Calculated properties

SiH3(NMe2) adsorbed on bare tetragonal W2N(001), of the β-Mo2N type, coverage 0.68 per nm², intact / r²SCAN+rVV10 (remark: partly dissociated, with a bond stretched by over 18%; the surface is metastable, as it has a lower form; at best metastable, as a reacted form is lower in r2SCAN+rVV10) / largest change in C-N bond length on adsorption 0.034 Å